Computed values

formula & case & functional & remark & thermochemical threshold energy at 0 K [eV] \\
\hline
gas-phase dissociative electron attachment e⁻ + TaO(OMe)2 → TaO(OMe)⁻ + OCH3 & - & r²SCAN-D4//ωB97X-D3(BJ) & not checked against measurements & 3.95 \\
the gas-phase dissociative electron attachment e⁻ + 4-FC6H4NH2 → C6H5FN (SMILES [NH]c1ccc(F)cc1) + H⁻ & parent molecule: 4-fluoroaniline & ωB97M-V//ωB97X-D3(BJ) & not checked against measurements & 3.07 \\